{"formula": "Li2S3Ti", "sg": "C2/m, #12", "xc": "DFT-r2SCAN", "density [g/cm³]": 2.66, "cohesive energy [eV/atom]": 4.34}
{"formula": "1T-Sc2CCl2", "sg": "P-3m1", "xc": "DFT-r2SCAN", "density [g/cm³]": 3.06, "energy above competing phases [meV/atom]": -61, "cohesive energy [eV/atom]": 5.48}
{"formula": "GdInPt2", "sg": "P63/mmc, #194", "xc": "DFT-r2SCAN", "shear modulus [GPa]": 41.7, "Young's modulus [GPa]": 113}
{"formula": "InLiO8W2", "sg": "P2, #3", "xc": "r²SCANh", "calculated least direct gap [eV]": 4.52, "density [g/cm³]": 7.43, "energy above competing phases [meV/atom]": 6, "expt.": "InLiO8W2 (C2/c): density 7.31 g/cm³ (single crystal)"}
{"formula": "CaAlF5", "sg": "Pnma", "xc": "DFT-r2SCAN", "formation energy [eV/atom]": -4.0}
{"formula": "Br2CdXe2", "sg": "P-3m1, #164", "xc": "rev-vdW-DF2", "net magnetic moment [μB/atom]": 0.0}
{"formula": "B6LiY2", "sg": "P4/mbm, #127", "xc": "DFT-PBE", "density [g/cm³]": 4.27, "energy above competing phases [meV/atom]": 107, "cohesive energy [eV/atom]": 5.71, "states at Fermi level [per eV per atom]": 0.29}
{"formula": "O4ScTa", "sg": "I41/a, #88", "xc": "DFT-PBE", "density [g/cm³]": 7.18, "energy above competing phases [meV/atom]": 72, "cohesive energy [eV/atom]": 7.24}
{"formula": "CuPt-ordered GaAs0.5P0.5", "sg": "R3m, #160", "xc": "HSEsol", "net magnetic moment [μB/atom]": 0.0}
{"formula": "Co2GeHf", "sg": "Fm-3m, #225", "xc": "DFT-r2SCAN", "net magnetic moment [μB/atom]": 0.5}
{"formula": "Ir2MnZr", "sg": "Pmmm, #47", "xc": "DFT-r2SCAN", "density [g/cm³]": 13.79, "energy above competing phases [meV/atom]": 14, "cohesive energy [eV/atom]": 6.51, "states at Fermi level [per eV per atom]": 0.30}
{"formula": "NaSnN", "sg": "P63mc", "xc": "DFT-PBE", "formation energy [eV/atom]": -0.1}
{"formula": "GaRb2Te4Tl", "sg": "C2/c, #15", "xc": "DFT-r2SCAN", "net magnetic moment [μB/atom]": 0.0}
{"formula": "GaLiPRh2", "sg": "I4mm, #107", "xc": "the learned potential PET-MAD, at its own relaxed structure and not DFT's", "volume, as a learned potential alone relaxes it [Å³ per atom]": 15.72, "formation energy, as a learned potential alone relaxes it [eV per atom]": -0.726, "energy above rivals, as a learned potential alone relaxes it [meV per atom]": 75}
{"formula": "AuBa2Bi", "sg": "Fm-3m, #225", "xc": "DFT-HSE06", "calculated least direct gap [eV]": 1.18, "density [g/cm³]": 7.72, "energy above competing phases [meV/atom]": -9}
{"formula": "GdNi3Sn2", "sg": "P6/mmm", "xc": "DFT-PBE", "volume [Å³/atom]": 18}
{"formula": "BrCl5Cs2Sb", "sg": "P4/mmm, #123", "xc": "HSEsol", "formation energy [eV/atom]": -1.5}
{"formula": "Cl4CoSr", "sg": "I41/a, #88", "case": "double counting: following, kelvin: 600", "xc": "PBEsol+DMFT at 600 K, paramagnetic", "paramagnet's largest lasting local moment along one axis by DMFT [μB]": 2.9, "largest instantaneous local moment along one axis by DMFT [μB]": 2.90}
{"formula": "CeFe8Ni4", "sg": "C2/m, #12", "xc": "DFT-r2SCAN", "density [g/cm³]": 8.12, "energy above competing phases [meV/atom]": 54, "cohesive energy [eV/atom]": 4.69, "states at Fermi level [per eV per atom]": 0.58}
{"formula": "CaCo2O4", "sg": "I-4, #82", "xc": "DFT-PBE", "volume [Å³/atom]": 13}
{"formula": "Ba2Fe3O6Te", "sg": "Fmm2, #42", "xc": "DFT-r2SCAN", "volume [Å³/atom]": 21}
{"formula": "Sr2CaMgSn2", "sg": "P21/m", "xc": "DFT-HSE06", "formation energy [eV/atom]": -0.7}
{"formula": "MgTe2", "sg": "Pnnm, #58", "xc": "DFT-PBE", "formation energy [eV/atom]": -0.5}
{"formula": "In3Rb2Sb3Te", "sg": "Cm, #8", "xc": "r²SCAN+rVV10", "shear modulus [GPa]": 8, "Young's modulus [GPa]": 20}